According to r2SCAN ΔSCF on HSE06 geometries, an Al atom (bonded to 4 O at 1.74 to 1.79 Å; 2.2 Å from the defect's centre; 0.1 Å into the amorphous InGaZnO4 from the interface) at an O vacancy (charge 0; 0.2 Å into the amorphous InGaZnO4 from the interface) in a stack of amorphous InGaZnO₄ with an amorphous Al₂O₃ overlayer (remark: atoms' shifts narrowly missed their lab check; one small model of the interface; the frozen core made Al's shifts 12% off in test molecules) has a defect-induced shift in the Al 2p binding energy of the same atom of 0.09 eV.
According to HSE06-D3(BJ)//r2SCAN+rVV10, the etch step (*N)2(*NH)Si(SH) + HF(g) + H2O(g) → (*N)2SiF(SH) + *NH2 + H2O(g) (HF breaking the Si-N back bond (to *NH), with H2O as the proton's relay) on β-phase Si₃N₄ (0001) surface functionalized with NH₂ at 6.0 groups/nm² and NH at 6.0 groups/nm² (1.50 nm² surface cell) (remark: the path runs on past a lower adduct) has a computed Eg (thin slab with surface states, after the step, any gaseous product desorbed) of 4.46 eV, a position of the slab's highest occupied electronic level after the step and loss of any gaseous product (vacuum level set to zero) of -5.43 eV and a lowest unoccupied energy level of the slab relative to vacuum after the reaction step and removal of any gaseous product of -0.97 eV.
At the rev-vdW-DF2 level, N(CH₃)₃* on Al-terminated D0₂₃ (tI16) ZrAl₃(110) (remark: this method missed its lab check on binding energies) shows a ΔG_ads (harmonic approximation, 200 °C, 10 Pa) of 0.13 eV, a ΔG_ads (harmonic approximation, 300 °C, 10 Pa) of 0.38 eV and a ΔG_ads (harmonic approximation, 400 °C, 10 Pa) of 0.62 eV.
According to harmonic transition-state theory on RPBE//rev-vdW-DF2, the reaction N2O* → N2* + O* on Ru(0001) precovered with 5.9 Cl per nm² (1.02 nm² cell) (remark: the saddle is mainly another motion than the bond's breaking) has a log10 of the forward rate constant in s⁻¹ at 200 °C of 1.3, a log10 of the forward rate constant in s⁻¹ at 300 °C of 3.2, a log10 of the forward rate constant in s⁻¹ at 400 °C of 4.5, a log10 of the reverse reaction rate per site in s⁻¹ at unit coverages and 300 °C of -19.0 and a log10(reaction probability per collision from the gas) at 300 °C, site blocking by the layer ignored of -11.1.
At the r2SCAN meta-GGA level, a Ga atom (bonded to 6 O; 3.11 Å from the defect) at interstitial H (charge -1; as H on metal; nearest metals Ga at 1.8 Å, In at 1.9 Å, Ga at 2.5 Å, Ga at 2.9 Å and Ga at 3.1 Å) in amorphous indium gallium oxide with an atomic In:Ga ratio of 2:1 (remark: not checked against measurements; a learned potential made the glass; usually not the lowest form at this charge; without the cell's charged background, about 0.2 eV higher per unit of positive charge; with the core hole its sign may differ) shows an initial-state ΔBE(Ga 1s) vs. the Ga mean in the defect-free film of -0.11 eV and a Ga 1s binding energy shift without final-state effects, relative to the same atom in the absence of the defect of -0.22 eV.
At the r2SCAN meta-GGA level, an O atom (bonded to 3 In and 1 Ga; 3.18 Å from the defect) at an O vacancy with one H 3.2 Å away (charge -1; as H on metal; the missing O was bonded to 2 In, 1 Ga and 1 Zn; the metals nearest to the vacant site are Ga at 1.5 Å, In at 1.9 Å, In at 2.1 Å, Ga at 3.7 Å and In at 3.8 Å) in amorphous indium gallium zinc oxide with an atomic ratio of In:Ga:Zn = 4:1:1 (remark: not checked against measurements; a learned potential made the glass; it may ionize in a larger cell; metals trap two of the electrons, and in HSE06 such forms are almost never as stable as charge +1; includes a lasting rearrangement of the glass; without the cell's charged background, about 0.2 eV higher per unit of positive charge; with the core hole its sign may differ) shows an initial-state ΔBE(O 1s) vs. the O mean in the defect-free film of 0.60 eV and an O 1s binding energy shift without final-state effects, relative to the same atom in the absence of the defect of 0.26 eV.
According to r2SCAN+rVV10, the band of the Hf-O stretch of O bonded to C and Hf (mixed with the O-C stretch of CH3 bonded to O; 2 modes per cell) at the reacting site before the step O-Hf(OMe)3* → O-HfH(OMe)2* + H2C=O (earlier: Hf(OMe)4 monomer binds at O-H and loses OMe as MeOH) on (101) surface of α-cristobalite SiO₂ with 4.9 Q³ silanols/nm² (cell area 1.6 nm²) has an average length of the stretching bonds of 1.953 angstrom and a bond-parallel Cartesian force constant k∥ between the two bonded atoms of 20.1 eV/Å².
At the r2SCAN meta-GGA level, Ti diffusion within the Σ5 symmetric tilt grain boundary with (310) boundary plane and [001] tilt axis in fcc Ir (remark: this method missed its lab check) shows a vacancy-mediated migration barrier of substitutional Ti on Ir sites along [001], as an Ti–vacancy pair of 1.74 eV, a vacancy-mediated migration barrier of substitutional Ti on Ir sites along [1-30], as an Ti–vacancy pair of 2.08 eV and an activation energy for migration of the Ti interstitial or interstitialcy along [001] of 0.98 eV.
According to r2SCAN+rVV10, the band of the Hf-O stretch of OH bonded to Hf (one mode per cell) at the reacting site before the step O-H* + SiH3(NSi2H6) → O-SiH3* + disilazane on HfO₂(-111) (monoclinic, hydroxylated, terminal OH 2.3/nm², bridging OH 2.3/nm²) (cell area 1.3 nm²) has an average length of the stretching bonds of 2.037 angstrom and a bond-parallel Cartesian force constant k∥ between the two bonded atoms of 12.6 eV/Å².
According to r2SCAN meta-GGA, As in place of Si at the coincident-lattice interface between the Si-terminated (111) face of NiSi₂ and the N-terminated (111) face of TiN (most compressed Si site, solute density 1/0.88 nm⁻², coincidence cell 7:12, twist 10.9°, ε(TiN) = -2.8%, -2.8%) (remark: not checked against measurements; an idealized interface, with no sites tried inside the TiN) has a solute binding energy relative to a substitutional site in bulk NiSi₂, negative if bound of 2.20 eV.
At the r2SCAN meta-GGA level, an O atom (bonded to 1 In and 3 Zn; 3.55 Å from the defect) at an O vacancy with one H 2.5 Å away (charge -1; as H on metal; the missing O was bonded to 1 In and 3 Zn; the metals nearest to the vacant site are Zn at 1.5 Å, Zn at 1.7 Å, In at 2.1 Å, Zn at 2.1 Å and Zn at 3.1 Å) in amorphous indium zinc oxide with an atomic In:Zn ratio of 1:3 (remark: not checked against measurements; a learned potential made the glass; it may ionize in a larger cell; metals trap two of the electrons, and in HSE06 such forms are almost never as stable as charge +1; without the cell's charged background, about 0.2 eV higher per unit of positive charge; with the core hole its sign may differ) shows an initial-state ΔBE(O 1s) vs. the O mean in the defect-free film of 0.04 eV and an O 1s binding energy shift without final-state effects, relative to the same atom in the absence of the defect of -0.02 eV.
According to B3LYP-D4/C-PCM, the intermediate in the aqueous oxidation of the Si-H bond of Si(OH)3-H by peracetic acid with HF (3 further explicit waters, etchant at 1 mol/L, its parts already together, multistep oxidation; at this point: adduct) has an interatomic distance r(Si-H) for the bond to the departing group of 1.487 angstrom.